r2SCAN+D3(BJ) predicts that a hafnium atom occupying a gallium lattice site (Hf_Ga) (site 2 of 2) in 3R-gallium selenide (1/14 substitution) has a cell length a of 3.788 Å, a unit cell dimension c of 23.84 Å, an average distance from the impurity site to the 4 nearest atoms of 2.585 Å and a per-atom volume change ΔV/V0 of 0.641 %.
r2SCAN predicts that InGa5PAs5 [P2] has a cell length a of 5.707 Å, a unit-cell parameter b of 5.707 Å and a unit cell dimension c of 9.005 Å.
r2SCAN gives orthorhombic CeFeGe3 [No. 42] a cell length a of 6.025 Å, a unit-cell parameter b of 6.027 Å, a unit cell dimension c of 9.889 Å, a ρ of 7.654 g/cm^3, a ⟨dNN⟩ of 2.432 Å and an average distance from Ce to its 17 nearest neighbors of 3.262 Å.
r2SCAN gives an iodine atom occupying a selenium lattice site (I_Se) (next to 4 Cu) in orthorhombic Cu4TeSe5 [No. 59] (1/20 substitution) a cell length a of 7.766 Å, a unit-cell parameter b of 8.351 Å, a unit cell dimension c of 6.604 Å, an average distance from the impurity site to the 4 nearest atoms of 2.668 Å and a per-atom volume change ΔV/V0 of 2.146 %.
r2SCAN gives tetragonal AgZn2Ga [No. 123] a cell length a of 3.399 Å, a unit cell dimension c of 5.440 Å, a ρ of 8.147 g/cm^3, a ⟨dNN⟩ of 2.704 Å and a smallest interatomic separation of 2.687 Å.
PBEsol predicts that a film with its surfaces parallel to the (110) planes of BaY2Ag3 (thickness ≈ 8 Å, indices referred to the ordered cell) has a cell length a of 5.238 Å, a unit-cell parameter b of 11.16 Å, a ⟨dNN⟩ of 3.034 Å and a distance between the outermost atomic planes of 6.022 Å.
rVV10 gives HfSn3Se8 [P-1] a cell length a of 3.896 Å, a unit-cell parameter b of 6.822 Å and a unit cell dimension c of 12.70 Å.
r2SCAN gives Y4GaAsS2 [P2/m] a cell length a of 7.048 Å, a unit-cell parameter b of 3.968 Å and a unit cell dimension c of 7.049 Å.
r2SCAN predicts that an antimony atom occupying a tellurium lattice site (Sb_Te) (next to 3 Ge and 2 La) in monoclinic LaAgGeTe3 [No. 11] (1/12 substitution) has a cell length a of 8.863 Å, a unit-cell parameter b of 4.344 Å, a unit cell dimension c of 9.646 Å, an average distance from the impurity site to the 5 nearest atoms of 3.032 Å and a per-atom volume change ΔV/V0 of 0.074 %.
r2SCAN gives LiIrPb2O6 [R3] a cell length a of 5.587 Å and a unit cell dimension c of 13.94 Å.
r2SCAN gives a sulfur atom occupying a nitrogen lattice site (S_N) in hexagonal potassium nitride (K3N) [No. 193] (1/6 substitution) a cell length a of 7.765 Å, a unit cell dimension c of 7.544 Å, an average distance from the impurity site to the 6 nearest atoms of 3.053 Å and a per-atom volume change ΔV/V0 of 5.375 %.
HSE06 gives BaZnSe2 [Pnma] a cell length a of 7.281 Å, a unit-cell parameter b of 4.230 Å, a unit cell dimension c of 15.39 Å, a ρ of 5.053 g/cm^3, a ⟨dNN⟩ of 2.618 Å and a smallest interatomic separation of 2.374 Å.